First-principles data

| Compound | Symmetry | System | Functional | Work function Φ [eV] | measured |
|---|---|---|---|---|---|
| Pd (palladium) | R-3m | (0001) slab, 20.4 Å film | rVV10 | 5.55 | Pd (fcc, Fm-3m): work function = 5.12 eV |
| Si$_2$C (disilicon carbide) | I-4m2 | (100) slab, 4.9 Å film | r2SCAN | 5.22 | - |
| BaCuSe2 | - | (001) film, about 9 Å thick (on the ordered crystal's own axes), with S for the outermost Se | rev-vdW-DF2 | 4.64 | - |
| InBiS2 | - | (100) film, about 12 Å thick (on the ordered crystal's own axes) | OFR2 | 4.42 | - |
| Ru$_2$LaB$_2$ | - | (010)-oriented film, about 9 Å thick, with Ce for the outermost La | PBEsol | 4.27 | - |
| NiIr$_2$Ru$_3$(11-20) surface | P3m1 | 6.7 Å film | HSE06 | 4.62 | - |
| TaMo | C2/m | (100) surface, 4.0 Å film | r²SCAN+SOC | 4.18 | - |
| Pd3In | Pm-3m | (311) surface, 6.0 Å film | HISS | 4.61 | - |
| PtMg$_2$(101) surface | I4/mcm | 18.9 Å film | HSE06 | 3.85 | - |
| ZnAg$_4$Au$_5$(101) surface | P4/mmm | 11.4 Å film | vdW-DF3-opt1 | 4.90 | - |
| CaCu2Al2 | I4/mmm | (100) surface, 4.1 Å film | HSE06 | 3.45 | - |
| GaCoZr$_4$(101) surface | P4/mcc | 8.3 Å film | r2SCAN | 3.60 | - |
| Zn$_6$CuHf$_2$(0001) surface | P-3m1 | 11.1 Å film | PBEsol | 4.59 | - |
| NiCo$_2$Ti$_2$Si$_4$(11-20) surface | P-3m1 | 5.7 Å film | HISS | 4.37 | - |
| Ti4Mo3 | Cm | (010) surface, 7.9 Å film | optPBE-vdW | 3.76 | - |
| Sn$_2$NiCu$_2$Au(100) surface | C2/m | 6.5 Å film | r2SCAN | 4.48 | - |
| Nb$_{11}$Ta(001) surface | Immm | 9.8 Å film | r²SCAN+SOC | 3.52 | - |
| Ni5SnAs2 | - | (001) film, about 11 Å thick (on the ordered crystal's own axes), with Bi for the outermost As | MS1 | 4.21 | - |
| Au$_2$Tm(001) surface | I4/mmm | 9.0 Å film | TASK | 3.94 | - |
| Nb3WSe8 | - | sheet | HSE06 | 5.65 | - |
| Mo$_2$ZrSiC$_4$(11-20) surface | P3m1 | 3.4 Å film | r2SCAN | 3.59 | - |
| PdAg4Sn | C2/m | (010) surface, 8.5 Å film | HSE06 | 4.42 | - |
| IrGe$_4$(001) surface | Ccce | 11.4 Å film | HSEsol | 4.49 | - |
| Bi$_2$Sc$_2$La$_2$P(100) surface | I4/mmm | 12.1 Å film | optPBE-vdW | 3.40 | - |
| Ga (gallium) | - | (010)-oriented film, about 12 Å thick, with Al for the outermost Ga | PBEsol+D4 | 4.38 | - |
| MoPt5Cu4 | P4/mmm | (101) surface, 8.2 Å film | r2SCAN | 4.93 | - |
| Pd$_3$Co$_3$Fe(100) surface | Imm2 | 5.3 Å film | HSE06 | 4.24 | - |
| ordered Zr$_{0.6}$Ti$_{0.4}$N(010) surface | Immm | 4.4 Å film | r²SCAN+D3(BJ)+SOC | 2.67 | - |
| Au3Sn2Bi2 | C2/m | (110) surface, 4.0 Å film | HISS | 4.35 | - |
| RhMg$_2$Ca$_8$ | - | (001)-oriented film, about 13 Å thick (on the ordered crystal's own axes), with Li for the outermost Ca | PBEsol | 3.08 | - |
| In$_5$Sr(10-10) surface | P6/mmm | 9.0 Å film | LDA | 3.85 | - |
| GaRu$_3$Ti$_2$(10-10) surface | P-3m1 | 7.4 Å film | rev-vdW-DF2 | 4.37 | - |